amorphous SiO2 with 4.1 OH per nm², band of the rock of CH3 bonded to N (mixed with the rock of CH3 bonded to C; the higher in wavenumber of 2 such; 2 modes per cell) at the reacting site before the step (O)2Hf(NEtMe)2* + H2O → (O)2Hf(NEtMe)(OH)* + HNEtMe (earlier: Hf(NEtMe)4 binds at O-H and loses NEtMe as HNEtMe, then the grafted group loses NEtMe as HNEtMe to another O-H), 1.5 nm² cell by PBEsol (remark: not checked against measurements; one small patch, and a learned potential made the glass; rough, from few k-points) -> infrared intensity (per cell, summed over both in-plane directions) 67 km/mol